Simulation summary

Formula  Case  Functional  Remark  ¹⁷O quadrupolar coupling constant C_Q [MHz]
amorphous form of InGaZnO4  O atom (bonded to 2 In, 1 Ga and 1 Zn; 3.34 Å from the defect) at an O vacancy (charge +2; the missing O was bonded to 3 In and 1 Ga; nearest metals In at 2.2 Å, Ga at 2.2 Å, In at 2.4 Å, In at 2.9 Å and Zn at 3.5 Å)  LAK on r2SCAN geometries  such values missed their lab check; a learned potential made the glass  -2.03